DFT results

The reaction O-H* + Hf(NMe2)4 → O-Hf(NMe2)3* + HNMe2 (Hf(NMe2)4 = tetrakis(dimethylamido)hafnium) at a full inhibitor layer of trimethoxy(propyl)silane (bound by Si(nPr)(OMe)3 + H* → SiC5H13O2* + CH4O; 1.8 per nm²) on TiN(111), with a full layer of O in the places of the next N, and H on one O in three (1.62 nm² cell) was studied in r²SCAN+rVV10 (remark: not checked against measurements; an unconfirmed saddle), where its E_TS relative to the separated reactants equals 1.52 eV and its activation barrier from the adsorbed state equals 2.51 eV.
The reaction O-H* + Ru(EtCp)(dmpd) → O-Ru(EtCp)* + Hdmpd (Ru(EtCp)(dmpd) = (2,4-dimethylpentadienyl)(ethylcyclopentadienyl)ruthenium) at a full inhibitor layer of acetic acid (bound by AcOH + OH* → C2H3O2* + H2O; 3.4 per nm²), less one molecule per cell, on OH-terminated amorphous SiO2 (4.1 OH nm⁻²) (1.45 nm² surface unit cell) was studied in HSE06-D3(BJ)//r²SCAN+rVV10 (remark: not checked against measurements; one patch of a glass that a learned potential made; the slab has a lower form), where its E_TS relative to the separated reactants equals 0.74 eV, its activation barrier from the adsorbed state equals 1.60 eV, its ΔE_TS = E_TS(with inhibitor) − E_TS(without inhibitor), best site on each surface equals 1.30 eV, its ΔE_rxn (separated reactants → adsorbed products) equals -0.26 eV and its energy of the separated products relative to the separated reactants equals 1.03 eV.